DFT results

Calculations on CsSrF3 (Pm-3m) (on the lattice of CsHgF3) with GW (G0W0@PBE) yield a computed band gap of 9.83 eV. Calculations on ordered Si₀.₅Ge₀.₅ (Pmma, No. 51) (+2.4% biaxial strain in the (100) plane, other dimensions held) with PET-MAD-S 1.6 (machine-learned potential) yield an energy relative to the unstrained cell of 13.61 meV/atom and a mean in-plane stress, positive in tension of 4.046 GPa. Calculations on Mg3Tm (Pm-3m) with r2SCAN+rVV10 yield a volume of 25.6 Å³/atom. Calculations on La₃Si₂ (P4/mbm, No. 127) (-0.5% biaxial strain in the (110) plane) with PBE yield a lattice constant a of 7.931 Å, a lattice constant c of 4.419 Å, a density of 5.651 g/cm³, a mean distance to the nearest neighbour of 2.905 Å, a shortest distance from Si to its first shell of neighbours of 2.439 Å and a longest distance from Si to its first shell of neighbours of 2.463 Å. Experiment gives unstrained La3Si2 (P4/mbm) a = 7.87, c = 4.5 Å and a density of 5.633 g/cm³ (X-ray).